DFT results

When reacted W(CO)6 (split into C5O5W (on Ru) and CO (on Ru)) on Ru(0001)-(2×2) with 0.25 ML of O in hcp sites (surface concentration Γ = 0.99 nm⁻²) is calculated with r2SCAN on r2SCAN+rVV10 geometries (remark: other products may be lower), the electron work function (EWF) with adsorbate is 5.41 eV.
When intact adsorbed HCOOH on Mo(110) with half a monolayer of O adsorbed at three-fold hollows in a (2×1) pattern (surface concentration Γ = 0.89 nm⁻²) is calculated with r2SCAN on r2SCAN+rVV10 geometries (remark: at best metastable, as a reacted form is lower), the electron work function (EWF) with adsorbate is 4.45 eV.
We ran r2SCAN on r2SCAN+rVV10 geometries on the adsorbed product of the step SiMe3* → SiMe2* + Me* (earlier: SiMe3(NMe2) dissociates at its bond to NMe2) on pristine Ir(111) (surface concentration Γ = 0.98 nm⁻²) (remark: the product may have lower forms) and found that its electron work function (EWF) with adsorbate is 4.20 eV.
When reacted acetic acid (split into C2H3O (on Al and Ni) and OH (on Al and Ni)) on bare NiAl(110) (coverage 1.08 per nm²) is calculated with r2SCAN on r2SCAN+rVV10 geometries (remark: other products may be lower), the electron work function (EWF) with adsorbate is 4.16 eV.